According to DFT (r2SCAN), an O atom (bonded to 1 Ga and 3 Zn; 2.60 Å from the defect) at interstitial H (charge -1; as H on metal; nearest metals Zn at 1.7 Å, Ga at 1.8 Å, Zn at 2.2 Å, Zn at 3.0 Å and Zn at 3.1 Å) in amorphous GaZnO_x (Ga/Zn = 1/5) (remark: not checked against measurements; a learned potential made the glass; usually not the lowest form at this charge; without the cell's charged background, about 0.2 eV higher per unit of positive charge; with the core hole its sign may differ) has an initial-state O 1s binding energy relative to the average for oxygen in the defect-free film of -0.70 eV and an initial-state oxygen 1s core-electron binding energy minus that of the same atom without the defect of -0.25 eV. According to LAK on r2SCAN geometries, an O atom (bonded to 1 In, 1 Ga and 2 Zn; 3.93 Å from the defect) at interstitial H (charge +1; as a hydroxyl; nearest metals Zn at 2.5 Å, Ga at 2.5 Å, Zn at 2.5 Å, In at 2.7 Å and In at 2.7 Å) in amorphous oxide with a metal composition of In:Ga:Zn = 2:1:2 (remark: such values missed their lab check; a learned potential made the glass; includes a lasting rearrangement of the glass) has an oxygen-17 quadrupolar coupling C_Q of 2.91 MHz. At the LAK on r2SCAN geometries level, an In atom (bonded to 6 O; 3.34 Å from the defect) at interstitial H (charge -1; as H on metal; nearest metals In at 1.8 Å, In at 1.8 Å, Ga at 3.0 Å, Ga at 3.1 Å and In at 3.3 Å) in amorphous InGaO_x (In/Ga = 2/1) (remark: such values missed their lab check, which had only other elements; a learned potential made the glass; usually not the lowest form at this charge) shows a nuclear quadrupole interaction constant C_Q(¹¹⁵In) of -128 MHz. According to PBEsol on r2SCAN geometries, substitutional B on the W site in amorphous WSi2 (average over sites) (remark: not checked against measurements; a learned potential made the glass) has an E_sub with μ_B and μ_W set to the bulk elements of 1.87 eV. According to PBE0-D3(BJ)/SMD//B3LYP-D4, the aqueous oxidation of the Si-Si bond of SiF3-SiH3 (a cluster model of silicon) by peracetic acid with HF (3 further explicit waters, etchant at 1 mol/L, its parts already together, multistep oxidation) (remark: this method missed its lab check; the change with temperature is unreliable) has a log10 of the Eyring rate constant per bond (s⁻¹) at 80 °C and 1 M preassociated etchant of 5.6. At the DFT (r2SCAN) level, an extra Mn atom in organosilicate glass (SiCOH) with CH2 as a quarter of its bridges (charge +1, mean over cells) (remark: the glass is a bond-switching model) shows a Mn Bader charge, initial configuration of migration of 0.91 e, a M_tot at the migration IS of 6 Bohr magnetons, a distance between Mn and the closest neighboring atom in the initial configuration for migration of 2.22 Å and a strain energy of the amorphous host at the initial state of the hop of 0.54 eV. At the r2SCAN+rVV10 level, a free-standing (100) film of 6 cation layers cut from antipolar orthorhombic (Pbca) ZrO2 (indexed on a 10.1 × 5.3 × 5.1 Å cell, at -1.5% biaxial strain, bare) (remark: not checked against measurements; it may have no barrier to the lower form; only metastable) shows a surface excess stress parallel to the cell edge of length 5.01 Å (positive values indicate tension) of -1.59 N/m, a surface stress ⊥ 5.01 Å cell edge (+ tensile, − compressive) of 1.49 N/m and a magnitude of the surface shear stress along the 5.01 Å cell edge of 0.01 N/m. According to HSE06 ΔSCF on r2SCAN+rVV10 geometries, a surface Ti atom (bonded to 5 O, and to N of the adsorbate; 1.5 Å below the adsorbate-free surface's top heavy atom; one of 2 alike) beside the adsorbed product of the step O-H* + Zr(NMe2)4 → O-Zr(NMe2)3* + HNMe2 on hydroxylated anatase TiO2(001) surface (4.7 terminal OH/nm²) (surface concentration Γ = 0.78 nm⁻²) (remark: its lab check passed, but had no case like this; the real surface's full reconstruction is left out; the product may have lower forms; less sure, as electrons probably drifted into a level that the hole pulls down; less sure for a transition metal in a compound) has a Ti 2p3/2 BE shift from the substrate signal of -0.43 eV. At the hybrid DFT (HSE06) level, the Te_P-V_P associate in zinc-blende GaP (ground-state structure at each charge state q) (remark: not checked against measurements) shows a relaxation volume ΔV_rel of the 0 charge state of -4.8 Å3, a lowest (most negative or least positive) strain derivative of the formation energy among defect orientations, (001) biaxial tension, q = 0 of -60 meV/%, a max. slope of formation energy vs. (001) biaxial tensile strain across orientational variants of the defect, charge 0 of 209 meV/%, a strain derivative of the defect formation energy for uniaxial stress along [110] (tensile strain positive), charge state 0, minimum over defect orientations of -48 meV/% and a highest slope of formation energy vs. tensile strain among defect orientations, uniaxial stress along [110], charge 0 of 116 meV/%. At the HSE06 on r2SCAN geometries level, an O atom (bonded to 1 In and 3 Zn at 1.96 to 2.30 Å) in amorphous InZnO_x (In/Zn = 1/3) (quenched, defect-free, sample ID 5) (remark: such values missed their lab check; a learned potential made the glass) shows an oxygen-17 quadrupolar coupling C_Q of 2.58 MHz. At the HSE06 on r2SCAN geometries level, a Zn atom (bonded to 4 O; to 5 O without the defect; 3.05 Å from the defect) at an O vacancy (charge +2; the missing O was bonded to 1 In, 2 Ga and 1 Zn; nearest metals Ga at 2.1 Å, Ga at 2.3 Å, In at 2.7 Å, Ga at 3.0 Å and Zn at 3.0 Å) in amorphous oxide with a metal composition of In:Ga:Zn = 2:1:1 (remark: such values missed their lab check; a learned potential made the glass; includes a lasting rearrangement of the glass) shows a C_Q(⁶⁷Zn) of 29.0 MHz. According to r2SCAN on HSE06 geometries, the Mg_In-Zn_In associate in bixbyite In2O3 (charge -1, spin 1/2, on the In site with 6 O at a mean 2.18 Å and the In site with 6 O at a mean 2.19 Å, about C1 symmetry, nucleus: O with 1 Zn at 2.10 Å, 1 Mg at 2.12 Å and 2 In at 2.14 to 2.20 Å, 2.87 Å from the atom with the most spin) (remark: this charge is never the stable one; in a test radical the isotropic part was over 25% off the all-electron value) has an isotropic ¹⁷O HFCC of -8.42 MHz and an A_dip(¹⁷O) (A∥ = A_iso + 2A_dip) of -8.90 MHz. At the BEEF-vdW on rev-vdW-DF2 geometries level, an ordered monolayer of the thiol C6H6S (R-SH → RS* + ½ H2, R = phenyl) on clean Ru(0001) (areal density 3.17 nm⁻², 1-molecule supercell) (remark: not checked against measurements; a ring has leant over, and binds through its carbons) shows a per-molecule reaction energy ΔEr (from the uncoated surface and gaseous reactant, ΔEr < 0 favorable) of -1.67 eV. At the transition-state theory with Eckart tunneling on PW6B95-D3(BJ)//ωB97X-D3(BJ) level, the gas-phase protolysis W((CH3)3CN)2(N(CH3)2)2 + CH3OH → W((CH3)3CN)2(N(CH3)2)(CH3O) + HN(CH3)2 (remark: the same calculation in ωB97M-V missed its lab check on rates) shows a log₁₀[k∞(100 °C)/(cm³ molec⁻¹ s⁻¹)] of -17.3, a log₁₀[k∞(200 °C)/(cm³ molec⁻¹ s⁻¹)] of -16.9, a log₁₀[k∞(300 °C)/(cm³ molec⁻¹ s⁻¹)] of -16.6 and a log₁₀[k∞(400 °C)/(cm³ molec⁻¹ s⁻¹)] of -16.4. At the rev-vdW-DF2//r2SCAN+rVV10 level, the etch step SOCl2(g) → Cl (on 4 Sr) + SOCl (on 1 O and 3 Sr), with the surface's Ti-O, Sr-O, Sr-O and Sr-O parted (SOCl2 breaking its S-Cl bond) on clean tetragonal SrTiO3(001) with SrO as the outermost layer (cell area 1.21 nm²) (remark: not checked against measurements; a higher saddle may lie on the way; a lower path may exist; the path starts from an adduct; the saddle covers only a later part of the step; the saddle may be that of another motion) shows a barrier height measured from the initial state of the reaction path of 0.17 eV, a transition-state energy vs. reactants at infinite separation of -3.63 eV and an overall barrier (largest rise from any state to a later one) of 0.17 eV. At the DFT (r2SCAN) level, a Ga atom (with a share of the trapped electrons; neighbours O at 1.84, 1.94 and 2.02 Å; nearest metal In at 2.79 Å; 4.09 Å from the defect) at an O vacancy holding one H (charge -1; as H on metal; the missing O was bonded to 1 In and 2 Ga; nearest metals Ga at 1.7 Å, In at 2.0 Å, Ga at 3.0 Å, Ga at 3.5 Å and Ga at 3.5 Å) in amorphous InGaO_x (In/Ga = 1/1) (remark: a learned potential made the glass; it may ionize in a larger cell; metals trap two of the electrons, and in HSE06 such forms are almost never as stable as charge +1; includes a lasting rearrangement of the glass) shows a ns(defect) − ns(no defect) within the same atom's sphere of 0.12.